Simulation summary

Crystal  Space group  System  Theory  Surface energy per unit area [J m⁻²]  measured
TiO2  P3221  (10-11) surface, 7.8 Å film  DFT (PBEsol)  0.28  TiO2 (rutile, P42/mnm): mean surface energy = 2.2 J/m² (surface enthalpy)